HSE06 hybrid DFT predicts that the germanium–vacancy complex (Ge_Ga–Vac_Ga) in beta-Ga2O3 (remark: the host may rearrange around Ge_Ga–v_Ga(+1)) has an E(0/+) - E_VBM of 0.66 eV and an E_CBM - E(0/+) of 3.52 eV.
r2SCAN with HSE06 band edges gives N on O's site in AlVO4 (P-1) (site 2i at 0.16 0.37 0.67) (remark: further charges may be stable) an E(0/2+) - E_VBM of 1.08 eV, an E_CBM - E(0/2+) of 3.64 eV, an E(-/0) - E_VBM of 2.31 eV and an E_CBM - E(-/0) of 2.41 eV.